zircon-type HfSiO$_{4}$, point defect Cu$_{Hf}$, total magnetic moment 4 μB for q = +1 and 3 μB for q = 0 by r2SCAN (remark: the same atoms are lower as another defect; the spin is unsure; one charge would lose its carrier to a band; such energies were too low in their lab check) -> E$_{em}$^vert (e⁻ capture, initial q = +1) 5.73 eV, vertical absorption energy for exciting a valence band electron to the defect at charge +1 0.27 eV
CHOH adsorbed on Mo(110) precovered with 2.3 acac per nm², 1.75 nm² cell, acac: acetylacetonate by optB88-vdW//rev-vdW-DF2 (remark: the same calculation in rev-vdW-DF2 missed its lab check on clean surfaces; the layer has a lower arrangement that the search missed) -> formation energy E$_{f}$ with respect to gaseous CH$_{4}$, H$_{2}$O and H$_{2}$ 1.05 eV